First-principles data

[r2SCAN+D3(BJ)-ATM] Sc3Pd12Sn (space group P4/mmm): N(E) within ~0.4 eV of EF = 0.571 states/eV per atom
[r2SCAN] TiNbRu2 (space group P4/mmm), (110) surface plane, 8.6 Å thin film: average nearest-neighbor distance ⟨dNN⟩ = 2.599 Å, film thickness measured between the outermost atomic centers = 6.887 Å, closest atom–atom distance = 2.492 Å
[PBEsol] IrNi6Cu5 (space group Immm): length of lattice vector a = 3.533 Å, unit-cell parameter b = 7.075 Å, c lattice constant = 10.63 Å, D_calc = 10.78 g/cm^3, average nearest-neighbor distance ⟨dNN⟩ = 2.476 Å, average nearest-neighbor distance around Cu (CN = 12) = 2.500 Å
[r2SCAN] Ba2LaNbO6 (space group C2/m), bismuth substitutional on niobium (Bi_Nb), site fraction 1/4: substitution energy E_sub = 7.02 eV
[r2SCAN] L12 Ni3Si, (311) surface plane, 6.3 Å thin film: surface energy σ = 2.49 J/m^2
[HSE06] AgZn3InS5 (space group P1): length of lattice vector a = 6.458 Å, unit-cell parameter b = 6.829 Å, c lattice constant = 10.44 Å
[LDA] L12 CrPt3, tantalum substitutional on chromium (Ta_Cr), site fraction 1/8 (remark: doubtful: it includes the strain energy of another functional's geometry): substitution energy E_sub = -2.23 eV
[r2SCAN+rVV10+SOC] Pb2SnSTe2 (space group P3m1), (11-20) surface plane, 11.0 Å thin film: EA = 4.06 eV
[HSE06] Pt2BiTe3 (space group P-3m1), neutral tellurium-on-bismuth antisite defect (Te_Bi), 36 atoms per supercell, pure elements as reference (remark: doubtful: it includes the strain energy of another functional's geometry): E_form = -0.40 eV
[TASK] MgHgSe2 (space group I-42d), (110) surface, 10.6 Å film: ionization potential (IP) = 6.08 eV
[HSE06] MoNi7 (space group P-6m2): N(E) within ~0.4 eV of EF = 0.680 states/eV per atom
[HSE06] stannite Cu2HgSiTe4 (space group I-42m), arsenic substitutional on tellurium (As_Te), site fraction 1/16: substitution energy E_sub = 1.03 eV